Computed values

PBEsol predicts that neutral Fᵢ in rhombohedral CsCrTe₂ (R3m, no. 160) (calculated in a cell of 28 atoms) (remark: doubtful: the moment doesn't fit the electron count, so bands are partly filled on this k-mesh) has a net spin magnetization integrated over the cell of 20.45 μB and a largest on-site spin moment of 3.152 μB.

PBEsol gives Ga(Hg) (site 1 of 2) in orthorhombic ordered Cd₀.₆₂₅Hg₀.₃₇₅Te (Fmm2, no. 42) (site fraction 1/6) (remark: doubtful) a net spin magnetization integrated over the cell of 0.235 μB and a largest on-site spin moment of 0.047 μB.